HSE06 hybrid DFT gives a neutral Ca interstitial in CaIn2TiO6 (R3) (40-atom cell, from the pure elements) (remark: doubtful: it includes the strain energy of another functional's geometry) a formation energy of 1.30 eV.

HSE06+D3(BJ) predicts that a Sb-for-W substitution (next to 6 S) in S7TeVW3 (P1) (1 in 6) has a density of states within about 0.4 eV of the Fermi level of 0.150 states/eV per atom.

EV93 predicts that the neutral Al vacancy (site 1 of 4) in Al4AsIn2Sb5 (P1) (24-atom cell) has a calculated widest gap near the Fermi level of 0.952 eV and a calculated gap between filled and empty levels of 0.000 eV.

HSE06 hybrid DFT predicts that AlGaZr4 (P4/mcc) has a density of states within about 0.4 eV of the Fermi level of 0.850 states/eV per atom.

HSE06 hybrid DFT predicts that the (110) surface of B2 ScZn (Pm-3m) (9.3 Å film) (remark: doubtful: it includes the strain energy of another functional's geometry) has a surface energy of 1.50 J/m².

r2SCAN meta-GGA predicts that Al2AsGa4P5 (P1) has an onset of strong absorption (10 per μm) of 3.063 eV, a reflectance at 589 nm of 29.11 %, a refractive index at 589 nm of 3.343, an extinction coefficient at 589 nm of 0.001, a refractive index at 193 nm of 1.558 and an extinction coefficient at 193 nm of 2.955.

r2SCAN meta-GGA gives the neutral O vacancy (next to 1 Ti and 1 Zr) in O9Pb3TiZr2 (P3m1) (30-atom cell, from the pure elements) a formation energy of 5.15 eV.

DFT (PBEsol) gives neutral interstitial O in Au2Ge2La (P4/nmm) (40-atom cell, from the pure elements) a formation energy of -2.04 eV.

HSEsol predicts that a neutral Cu vacancy in MgSc4PtCu2 (R-3m) (32-atom cell) has a density of states within about 0.4 eV of the Fermi level of 0.591 states/eV per atom.

r²SCAN+SOC predicts that a Nb-for-vanadium substitution in CrV3Zr2 (R-3m) (1 in 12) has a substitution energy of 0.10 eV.

DFT (PBEsol) predicts that MgYZn11 (P1) (close pair) has a density of states within about 0.4 eV of the Fermi level of 0.244 states/eV per atom.

r²SCAN+rVV10 predicts that the neutral Zr vacancy in HfN5Ti2Zr2 (Immm) (50-atom cell, from the pure elements) has a formation energy of 2.86 eV.

HSE06 hybrid DFT gives BaFeO6Te (P312) (remark: doubtful: the run may have ended in a false, metastable or unconverged electronic or spin state) a magnetic moment of 0.22 μB per atom.

DFT (PBEsol) predicts that C3Ti2W2 (C2/m) has a density of states within about 0.2 eV of the Fermi level of 0.338 states/eV per atom.

PBEsol+D3(BJ) predicts that the neutral N vacancy (site 1 of 5) in As3In8N5 (P3m1) (48-atom cell) has a density of states within about 0.4 eV of the Fermi level of 0.158 states/eV per atom.

r2SCAN meta-GGA predicts that the antifluorite GeMg2(111) surface (7.4 Å film) has an electron affinity of 2.41 eV.